Calculated properties

crystal; symmetry; case; theory; distance from the Ti atom to its nearest neighbour, Se (charge +2) [Å]; distance from the Ti atom to its nearest neighbour, Se (charge +1) [Å]
gamma-indium(II) selenide; R3m; Ti interstitial; r2SCAN+rVV10; 2.71; 2.67